Computed values

formula; space group; system; functional; surface energy [J/m2]
Zr-Zn-Ga compound ZrZn2Ga; P4/mmm; (111)-oriented surface; DFT-r2SCAN; 1.75